Computed values

crystal	space group	case	functional	result
CrOBr	-	freestanding sheet, on the lattice of CrOCl	PBEsol	average nearest-neighbor distance ⟨d_NN⟩ 2.123 Å; thickness between the outermost atoms 5.397 Å; average nearest-neighbor distance at the 2-coordinate Br site 2.441 Å
CrAgS2	#160	-4.5% biaxial strain in the (0001) plane, other dimensions held	PBEsol	magnetization M 0.74 μ_B/atom
ordered Sn0.5Ge0.5S2	#164	+3.38% shear strain between [11-20] and [0001]	HSE06@PBE	computed energy band gap 1.33 eV
Ag2CuSn	Pm	+1.2% uniaxial strain along [010]	LDA	average DOS within approximately ±0.2 eV of the Fermi level 0.290 states/eV per atom